At the r2SCAN+rVV10 level, Ge on Cd's site in wurtzite CdS [P63mc] shows a distance from the Ge atom to its nearest neighbour, S (charge +2) of 2.25 Å and a displacement of the Ge atom from the lattice site (charge +2) of 0.01 Å.